cubic WNi7 (Fm-3m) was studied in OFR2 (remark: doubtful), where its largest spin moment on one atom equals 0.745 μB.
rhombohedral SnSb (R3m) was studied in rVV10, where its bulk modulus equals 30 GPa.
tetragonal Fe8Ag (I4/mmm) was studied in PET-OMat-S (machine-learned potential), where its formation energy equals 0.16 eV/atom.
Within hybrid DFT (HSE06), HfTa (Pm-3m) (-2.25% biaxial strain in the (001) plane, other dimensions held) is found to have a lowest optical phonon at the zone centre (negative if imaginary) of 144.0 cm⁻¹.
Within DFT (PBEsol), trigonal BaScIrO6 (P312) is found to have a net magnetic moment of 0.22 μB/atom.
Within optB88-vdW, face-centered cubic Ir ([110], [001] shear strain component = +4.5%) is found to have a density of states within about 0.2 eV of the Fermi level of 0.997 states/eV per atom, a mean Fermi velocity of 7.410 10⁵ m/s, an energy relative to the unstrained cell of 23.31 meV/atom and a shear stress of 10.90 GPa.
Y8C2BiAs3 (Amm2) was studied in PET-OMat-S (machine-learned potential), where its volume equals 24.2 Å³/atom.
Within HSE06@PBE, monoclinic MgHg2Zn3Se6 (Cm) is found to have a theoretical smallest direct gap of 1.256 eV.
Within hybrid DFT (HSE06), tetragonal Rh3Cd2In (P4/mmm) is found to have a lowest optical phonon at the zone centre (negative if imaginary) of 94.36 cm⁻¹.
Within DFT (LDA), W2RuPd2Si4 (P3m1) (on the lattice of W2RuNi2Si4) is found to have a theoretical band gap of 0.00 eV.
Within DFT (r2SCAN), monoclinic ordered Sn2ZnS1.5Se1.5 (C2/m) (at 1.5 GPa) is found to have a longest distance from S to its first shell of neighbours of 2.969 Å and a change in volume of -2.992 %.
Within hybrid DFT (HSE06), KLi2LaCl6 (R3) (remark: doubtful) is found to have a hole mass (harmonic mean over directions) of 3.655 m_e.
Within DFT (r2SCAN), triclinic ZnGa3AsTe4 (P1) (in the ZnIn3AsTe4 lattice) is found to have a theoretical band gap of 0.79 eV.
Within PET-OMat-S (machine-learned potential), rhombohedral Fe3MnSi4 (R3) is found to have a bulk modulus of 213 GPa.
Within DFT (PBEsol), CaNiCl6 (R-3) is found to have an elastic constant C33 of 57.61 GPa, an elastic constant C44 of 16.32 GPa, a longitudinal speed of sound in a polycrystal of 4.046 km/s, a transverse speed of sound in a polycrystal of 2.015 km/s and an elastic Debye temperature of 240.1 K.
rhombohedral Zr2Mo3Ni (R-3m) was studied in EAM (force field) (remark: doubtful: it relaxed to a cell whose proportions differ from the given one's by over 8%; without LO-TO splitting), where its highest zone-center phonon frequency equals 312 cm-1.